DFT results

Formula & Space group & Case & Functional & Remark & Result & experiment \\
\hline
Al$_{6}$Co & - & (001)-oriented slab, thickness ≈ 13 Å, Cu substituted for the outermost Al & DFT-PBE & - & electronic DOS in a window of about ±0.2 eV centered on the Fermi energy 0.416 states/eV per atom & - \\
rhombohedral GeSb$_{2}$Se$_{4}$ & R3m & - & DFT-HSE06 & doubtful: the step to a band edge, which was taken from another method's bands, may not hold here & calculated E$_{gap}$ 0.33 eV & - \\
(11$\bar{2}$0) trigonal ordered Mg$_{0.5}$Zn$_{0.5}$Se surface & P3m1 & 10.4-Å-thick slab & DFT-r2SCAN & - & electron affinity χ 3.36 eV & - \\
1T-hafnium(IV) sulfide & P$\bar{3}$m1 & two-dimensional structure, layer count 2 & PBE+D3(BJ) & - & energy of cleavage 0.41 J m⁻² & - \\
hexagonal ordered GaTe$_{0.5}$Se$_{0.5}$ & P6$_{3}$mc & two-dimensional structure, 1-layer & DFT (LDA) & - & energy of cleavage 0.16 J m⁻² & - \\
orthorhombic ordered Si$_{0.5}$Ge$_{0.25}$Sn$_{0.25}$ & Pmm2 & neutral Sn-site vacancy, in-plane biaxial strain of +2%, (001)-oriented ({001} in the tetragonal setting), supercell size 32 atoms, elemental reference states & PW91 & doubtful: it includes the strain energy of another functional's geometry & E$_{f}$ 2.06 eV & - \\
orthorhombic ordered Hf$_{0.25}$Zr$_{0.75}$O$_{2}$ & Pmm2 & Nb-on-Zr substitution (site 2 of 2), sublattice concentration 1/6 & SCAN & - & net spin magnetic moment per cell 1 μB; largest atomic spin magnetic moment 0.766 μB & - \\
CoFe & - & (110)-oriented slab, thickness ≈ 12 Å, Al substituted for the outermost Fe & DFT (LDA) & - & workfunction 4.95 eV & - \\
orthorhombic zinc diselenite (ZnSe$_{2}$O$_{5}$) & Pbcn & Cl-on-O substitution (site 1 of 3), sublattice concentration 1/20 & revPBE+D3(BJ) & doubtful: it includes the strain energy of another functional's geometry & substitutional energy 1.72 eV & - \\
(010) orthorhombic AlAs$_{3}$Ga$_{2}$ surface & Imm2 & 18.3-Å-thick slab & DFT (LDA) & doubtful: it includes the strain energy of another functional's geometry & specific surface energy 0.77 J m⁻² & - \\
monoclinic Ge$_{2}$N$_{4}$Sn & P2$_{1}$/m & - & PET-MAD-S 1.6+D3(BJ) (machine-learned potential) & - & longitudinal sound speed in the polycrystalline material 6.564 km s⁻¹; S-wave velocity of the polycrystalline material 3.193 km s⁻¹; Debye temperature derived from elastic moduli 447.1 K & - \\
orthorhombic I$_{2}$SSb$_{2}$Se & Pmn2$_{1}$ & Pb-on-Sb substitution (5-fold site), sublattice concentration 1/8 & PBE+D3(BJ) & - & lattice parameter a 4.065 angstrom; cell length b 8.597 angstrom; lattice constant c 10.27 angstrom; ⟨d$_{NN}$⟩ (dopant site, 5-fold coordination) 3.044 angstrom; change in cell volume per atom 0.338 % & - \\
AgIr & P4/mmm & - & DFT (LDA) & doubtful: it includes the strain energy of another functional's geometry & mixing energy relative to Ir and Ag in the Fm$\bar{3}$m structure 574.6 meV atom⁻¹ & - \\
rhombohedral AlAsGaSb & R3m & Ge-on-As substitution, 1 in every 7, with +2% equibiaxial strain parallel to (0001) in the ordered crystal's frame & DFT-PBEsol & doubtful: it includes the strain energy of another functional's geometry & substitutional energy 1.22 eV & - \\
ferroelectric LiTaO3 & R3c & (11-20) surface, 7.7 Å film & RPBE & - & electron affinity χ 3.69 eV & - \\
cubic O$_{3}$SYb$_{4}$ & Pm$\bar{3}$m & - & MACE-MPA-0 (machine-learned potential) & - & S-wave velocity of the polycrystalline material 2.153 km s⁻¹; Debye temperature derived from elastic moduli 285.3 K & - \\
orthorhombic B$_{2}$FeNi & Pmn2$_{1}$ & S-on-B substitution (next to 2 B, 3 Fe and 4 Ni), sublattice concentration 1/16 & MACE-MPA-0 (machine-learned potential) & - & substitutional energy 2.22 eV & - \\
monoclinic Al$_{2}$As$_{3}$Ga$_{4}$P$_{3}$ & Cm & - & DFT (LDA) & - & directional harmonic mean hole mass ⟨1/m$_{h}$*⟩⁻¹ 0.239 mₑ & - \\
tetragonal AlCoCu & I4mm & - & PET-OMat-S (machine-learned potential) & - & C44 114.0 GPa; VRH Poisson's ratio 0.305; longitudinal sound speed in the polycrystalline material 5.921 km s⁻¹; S-wave velocity of the polycrystalline material 3.133 km s⁻¹; Debye temperature derived from elastic moduli 456.2 K & - \\
Ga4Te3S & Cm & - & r2SCAN+D3(BJ)-ATM & - & mean atomic volume 28.5 Å³ per atom & - \\
cubic calcium dichloride (CaCl$_{2}$) & Fm$\bar{3}$m & (111) surface, 15.3-Å-thick slab & HSE06@PBE & - & calculated direct gap E$_{g}$,dir 6.660 eV & bulk CaCl2 (Pnnm): band gap 10.5 eV (single crystal, XPS and quantum yield) \\
BaMnGe & P4/nmm & - & DFT-PBE & doubtful: it includes the strain energy of another functional's geometry & formation energy -0.22 eV/atom & - \\
monoclinic ordered MgS$_{0.75}$Te$_{0.25}$ & Pm & Sb-on-Te substitution (site 2 of 2), sublattice concentration 1/4 & DFT-PBE & doubtful & net spin magnetic moment per cell 0.313 μB; largest atomic spin magnetic moment 0.175 μB & - \\
trigonal dicalcium nitride hydride (Ca$_{2}$NH) & P$\bar{3}$m1 & (11$\bar{2}$0) surface, 5.3-Å-thick slab & DFT-PBE & - & VBM depth below vacuum 2.60 eV & - \\
(001) pyrite-type platinum dibismuthide surface & Pa$\bar{3}$ & 13.7-Å-thick slab & DFT-PBE & - & average nearest-neighbour interatomic distance 2.775 angstrom; height difference between the highest and lowest nuclei in the film 11.75 angstrom; smallest interatomic separation 2.761 angstrom & - \\
rhombohedral ordered Ge$_{1.5}$Si$_{1.5}$N$_{4}$ & R3 & neutral N-site vacancy (next to 3 Si), supercell of 28 atoms & DFT (LDA) & - & net spin magnetic moment per cell 0.999 μB; largest atomic spin magnetic moment 0.188 μB & - \\
InGaBP3 & P3m1 & - & DFT-PBEsol & - & Hill shear modulus 45.74 GPa; VRH Young's modulus 116.9 GPa; C11 135.2 GPa; C12 58.72 GPa; C13 48.61 GPa & - \\
(11$\bar{2}$0) trigonal CaP$_{2}$Zn$_{2}$ surface & P$\bar{3}$m1 & 8.0-Å-thick slab & DFT-r2SCAN & - & average nearest-neighbour interatomic distance 2.473 angstrom; height difference between the highest and lowest nuclei in the film 6.191 angstrom; smallest interatomic separation 2.349 angstrom & - \\
orthorhombic MgGeN2 & Pna21 & (100) surface, 13.7 Å film & DFT-PBEsol & - & specific surface energy 1.77 J m⁻² & - \\
Au2Pb & I41/amd & under -0.8% of biaxial strain in the (001) plane & DFT-PBEsol & - & lattice parameter a 5.574 angstrom; lattice constant c 8.039 angstrom & - \\
tetragonal WMoCuAl5 & P4/mmm & neutral vacancy on the Cu sublattice, 32-atom supercell & DFT-r2SCAN & - & electronic DOS in a window of about ±0.4 eV centered on the Fermi energy 0.155 states/eV per atom & - \\
trigonal C$_{2}$GeSi$_{2}$Sn & P3m1 & Al-on-Si substitution (site 2 of 4), sublattice concentration 1/12 & DFT-r2SCAN & - & electronic DOS in a window of about ±0.4 eV centered on the Fermi energy 0.092 states/eV per atom & - \\